Q: What does DFT-r2SCAN give for the 197Au nuclear gamma resonance (NGR) spectrum of monoclinic KBaAu2H6 (space group C2/c, monoclinic)?
A: The quadrupole splitting (Au) is -7.37 mm/s, the field gradient Vzz (Au) is -66.9 ×10²¹ V/m² and the field gradient's asymmetry (Au) is 0.49.

Task: estimate the r²SCAN + spin-orbit coupling result for orthorhombic Fe6ZnP4 (space group Amm2, orthorhombic).
Answer: magnetic anisotropy constant 0.11 MJ/m³ and magnetic anisotropy energy 0.014 meV per magnetic atom